Simulation summary

At the r²SCAN+rVV10 shifted to the HSE06 gap level, PuKRbCl₆ (P3̄1c) shows a direct absorption onset at α = 1 μm⁻¹ of 3.67 eV, a calculated optical absorption onset relative to E_g of 0.79 eV, a direct absorption onset at α = 10 μm⁻¹ of 4.08 eV, a 589 nm absorption coefficient due to k-conserving transitions of 0.00 per μm and an ideal solar cell efficiency for a 0.5 μm thick absorber with direct absorption only of 1.6 %.
According to r²SCAN shifted to the HSE06 gap, V₂PaAgO₈ (P3̄m1) has a direct absorption onset at α = 1 μm⁻¹ of 4.08 eV, a calculated optical absorption onset relative to E_g of 0.04 eV, a direct absorption onset at α = 10 μm⁻¹ of 4.26 eV, a 589 nm absorption coefficient due to k-conserving transitions of 0.00 per μm and an ideal solar cell efficiency for a 0.5 μm thick absorber with direct absorption only of 0.0 %.